Cs3NdCl6 [Pbcm, No. 57] by r²SCAN+rVV10 -> mean atoms-in-molecules (AIM) basin volume for Cs 38.4 Å³, mean atoms-in-molecules (AIM) basin volume for Nd 18.4 Å³, mean atoms-in-molecules (AIM) basin volume for Cl 35.7 Å³
Y6AgS4 [Cmcm, No. 63] by r2SCAN meta-GGA -> mean atoms-in-molecules (AIM) basin volume for Ag 40.4 Å³, mean atoms-in-molecules (AIM) basin volume for Y 17.8 Å³, mean atoms-in-molecules (AIM) basin volume for S 27.0 Å³
CsAgFe2Br8 [P-3, No. 147] by r²SCAN+U+rVV10 -> mean atoms-in-molecules (AIM) basin volume for Cs 38.8 Å³, mean atoms-in-molecules (AIM) basin volume for Ag 19.5 Å³, mean atoms-in-molecules (AIM) basin volume for Fe 12.6 Å³, mean atoms-in-molecules (AIM) basin volume for Br 36.6 Å³
LaIr2Al3 [C2/m] by r2SCAN meta-GGA -> mean atoms-in-molecules (AIM) basin volume for La 20.8 Å³, mean atoms-in-molecules (AIM) basin volume for Ir 33.8 Å³, mean atoms-in-molecules (AIM) basin volume for Al 7.4 Å³
Sc2GeP [R-3m, No. 166] by r2SCAN meta-GGA -> mean atoms-in-molecules (AIM) basin volume for Sc 11.2 Å³, mean atoms-in-molecules (AIM) basin volume for Ge 30.0 Å³, mean atoms-in-molecules (AIM) basin volume for P 26.8 Å³
CrRu3 [P63/mmc] by r2SCAN meta-GGA -> mean atoms-in-molecules (AIM) basin volume for Cr 9.6 Å³, mean atoms-in-molecules (AIM) basin volume for Ru 14.7 Å³
ZrSiP2 [Pm, No. 6] by r2SCAN meta-GGA -> mean atoms-in-molecules (AIM) basin volume for Zr 13.1 Å³, mean atoms-in-molecules (AIM) basin volume for Si 11.5 Å³, mean atoms-in-molecules (AIM) basin volume for P 21.7 Å³
Sc7Pd2TeSe [Imm2, No. 44] by r2SCAN meta-GGA -> mean atoms-in-molecules (AIM) basin volume for Sc 14.1 Å³, mean atoms-in-molecules (AIM) basin volume for Pd 36.2 Å³, mean atoms-in-molecules (AIM) basin volume for Te 36.8 Å³, mean atoms-in-molecules (AIM) basin volume for Se 29.7 Å³
Fe2Rh3 [C2/m, No. 12] by r2SCAN meta-GGA -> mean atoms-in-molecules (AIM) basin volume for Fe 10.6 Å³, mean atoms-in-molecules (AIM) basin volume for Rh 15.2 Å³
Rh7Pt3 [C2/m] by r2SCAN meta-GGA -> mean atoms-in-molecules (AIM) basin volume for Rh 13.5 Å³, mean atoms-in-molecules (AIM) basin volume for Pt 15.7 Å³
post-aragonite barium carbonate by r2SCAN meta-GGA -> mean atoms-in-molecules (AIM) basin volume for Ba 22.8 Å³, mean atoms-in-molecules (AIM) basin volume for C 3.0 Å³, mean atoms-in-molecules (AIM) basin volume for O 13.6 Å³
FeTh2Se5 [C2/c, No. 15] by r2SCAN meta-GGA -> mean atoms-in-molecules (AIM) basin volume for Fe 12.2 Å³, mean atoms-in-molecules (AIM) basin volume for Th 21.1 Å³, mean atoms-in-molecules (AIM) basin volume for Se 28.6 Å³
V8Ga3 [C2/m, No. 12] by r2SCAN meta-GGA -> mean atoms-in-molecules (AIM) basin volume for V 12.5 Å³, mean atoms-in-molecules (AIM) basin volume for Ga 16.9 Å³
TmAgSi [P-62m] by r2SCAN meta-GGA -> mean atoms-in-molecules (AIM) basin volume for Tm 15.6 Å³, mean atoms-in-molecules (AIM) basin volume for Ag 20.1 Å³, mean atoms-in-molecules (AIM) basin volume for Si 21.9 Å³
Nb2Rh3Pd3 [Pmmm, No. 47] by r2SCAN meta-GGA -> mean atoms-in-molecules (AIM) basin volume for Nb 12.4 Å³, mean atoms-in-molecules (AIM) basin volume for Rh 15.8 Å³, mean atoms-in-molecules (AIM) basin volume for Pd 15.5 Å³
La6Au2PN [P21/c] by r²SCAN+rVV10 -> mean atoms-in-molecules (AIM) basin volume for La 26.2 Å³, mean atoms-in-molecules (AIM) basin volume for Au 39.0 Å³, mean atoms-in-molecules (AIM) basin volume for P 29.3 Å³, mean atoms-in-molecules (AIM) basin volume for N 16.0 Å³
YbTl [Pm-3m] by r2SCAN meta-GGA -> mean atoms-in-molecules (AIM) basin volume for Yb 18.8 Å³, mean atoms-in-molecules (AIM) basin volume for Tl 36.0 Å³
Pt2AgAu9 [P4/mmm, No. 123] by r2SCAN meta-GGA -> mean atoms-in-molecules (AIM) basin volume for Pt 17.3 Å³, mean atoms-in-molecules (AIM) basin volume for Ag 15.1 Å³, mean atoms-in-molecules (AIM) basin volume for Au 17.3 Å³
C12H16Br2O2 [P-1, No. 2] by r²SCAN+rVV10 -> mean atoms-in-molecules (AIM) basin volume for C 7.6 Å³, mean atoms-in-molecules (AIM) basin volume for H 6.3 Å³, mean atoms-in-molecules (AIM) basin volume for O 17.9 Å³, mean atoms-in-molecules (AIM) basin volume for Br 35.1 Å³
MgZrGa2 [P4/mmm, No. 123] by r2SCAN meta-GGA -> mean atoms-in-molecules (AIM) basin volume for Mg 6.0 Å³, mean atoms-in-molecules (AIM) basin volume for Zr 17.6 Å³, mean atoms-in-molecules (AIM) basin volume for Ga 23.9 Å³
ScVCo [Imma, No. 74] by r2SCAN meta-GGA -> mean atoms-in-molecules (AIM) basin volume for Sc 11.0 Å³, mean atoms-in-molecules (AIM) basin volume for V 14.5 Å³, mean atoms-in-molecules (AIM) basin volume for Co 18.7 Å³
MnSb2O6 [P321] by r²SCAN+U -> mean atoms-in-molecules (AIM) basin volume for Mn 10.1 Å³, mean atoms-in-molecules (AIM) basin volume for Sb 9.0 Å³, mean atoms-in-molecules (AIM) basin volume for O 13.1 Å³
Ba2Pd6InB [R-3m, No. 166] by r2SCAN meta-GGA -> mean atoms-in-molecules (AIM) basin volume for Ba 25.2 Å³, mean atoms-in-molecules (AIM) basin volume for Pd 21.2 Å³, mean atoms-in-molecules (AIM) basin volume for In 21.3 Å³, mean atoms-in-molecules (AIM) basin volume for B 7.1 Å³
Rb2Si4O9 [P63/m, No. 176] by r2SCAN meta-GGA -> mean atoms-in-molecules (AIM) basin volume for Rb 23.1 Å³, mean atoms-in-molecules (AIM) basin volume for Si 2.7 Å³, mean atoms-in-molecules (AIM) basin volume for O 14.6 Å³
full-Heusler Fe2NbAl [Fm-3m, No. 225] by r2SCAN meta-GGA -> mean atoms-in-molecules (AIM) basin volume for Fe 15.8 Å³, mean atoms-in-molecules (AIM) basin volume for Nb 12.9 Å³, mean atoms-in-molecules (AIM) basin volume for Al 6.1 Å³
YTi4Co5 [P4/mmm] by r2SCAN meta-GGA -> mean atoms-in-molecules (AIM) basin volume for Y 15.0 Å³, mean atoms-in-molecules (AIM) basin volume for Ti 10.0 Å³, mean atoms-in-molecules (AIM) basin volume for Co 17.7 Å³
Hf2FeSb [P21/m, No. 11] by r2SCAN meta-GGA -> mean atoms-in-molecules (AIM) basin volume for Hf 15.8 Å³, mean atoms-in-molecules (AIM) basin volume for Fe 19.2 Å³, mean atoms-in-molecules (AIM) basin volume for Sb 28.0 Å³
rubidium metaphosphate [P21/c, No. 14] by r2SCAN meta-GGA -> mean atoms-in-molecules (AIM) basin volume for Rb 26.6 Å³, mean atoms-in-molecules (AIM) basin volume for P 3.0 Å³, mean atoms-in-molecules (AIM) basin volume for O 18.0 Å³
magnesium dimolybdate [P21, No. 4] by r2SCAN meta-GGA -> mean atoms-in-molecules (AIM) basin volume for Mg 5.1 Å³, mean atoms-in-molecules (AIM) basin volume for Mo 11.4 Å³, mean atoms-in-molecules (AIM) basin volume for O 17.9 Å³
RuSbPo [P21/c, No. 14] by r2SCAN meta-GGA -> mean atoms-in-molecules (AIM) basin volume for Ru 19.0 Å³, mean atoms-in-molecules (AIM) basin volume for Sb 24.4 Å³, mean atoms-in-molecules (AIM) basin volume for Po 27.5 Å³
La5SbSe4 [Immm, No. 71] by r²SCAN+rVV10 -> mean atoms-in-molecules (AIM) basin volume for La 23.8 Å³, mean atoms-in-molecules (AIM) basin volume for Sb 41.2 Å³, mean atoms-in-molecules (AIM) basin volume for Se 33.6 Å³
K2PtPaO6 [Fm-3m, No. 225] by r2SCAN meta-GGA -> mean atoms-in-molecules (AIM) basin volume for K 16.8 Å³, mean atoms-in-molecules (AIM) basin volume for Pt 11.7 Å³, mean atoms-in-molecules (AIM) basin volume for Pa 15.3 Å³, mean atoms-in-molecules (AIM) basin volume for O 13.3 Å³